Simulation summary

With PBEsol on HSE06 geometries, we obtain for a Zr–Mg defect pair (Zr_{Al}–Mg_{Al}) in wurtzite AlN (P63mc) (charge -1, spin 1/2, about Cs symmetry, nucleus: N with 3 Al at 1.86 to 1.87 Å and 1 Zr at 2.25 Å, 2.25 Å from the atom with the most spin) an a_iso(¹⁴N) of -3.06 MHz, a ¹⁴N anisotropic hyperfine constant b (A∥ = a + 2b) of 1.33 MHz, an e²Qq/h (¹⁴N) of 0.28 MHz and a site spin magnetisation (Voronoi-cell integration) of 0.052 electrons. Calculations on a B–As defect pair (B_{Ga}–As_{N}) in wurtzite GaN (charge +1, spin 1/2, about Cs symmetry, nucleus: N with 4 Ga at 1.93 to 1.96 Å, 3.38 Å from the atom with the most spin, mean of 2 alike) with HSE06 hybrid DFT yield an a_iso(¹⁴N) of 4.18 MHz, a ¹⁴N anisotropic hyperfine constant b (A∥ = a + 2b) of 1.93 MHz, an e²Qq/h (¹⁴N) of 0.37 MHz, an electric field gradient asymmetry parameter of 0.32, a site spin magnetisation (Voronoi-cell integration) of 0.037 electrons and an integrated s spin density inside the atomic PAW sphere of 0.002 electrons. With PBEsol on HSE06 geometries, we obtain for a Mg–C defect pair (Mg_{B}–C_{B}) in c-BN (charge -1, spin 1/2, about C1 symmetry, nucleus: N with 3 B at 1.49 to 1.50 Å, 2.09 Å from the atom with the most spin) (remark: this charge is never the stable one) an a_iso(¹⁴N) of 65.0 MHz, a ¹⁴N anisotropic hyperfine constant b (A∥ = a + 2b) of 8.67 MHz, an e²Qq/h (¹⁴N) of -1.02 MHz and a site spin magnetisation (Voronoi-cell integration) of 0.162 electrons.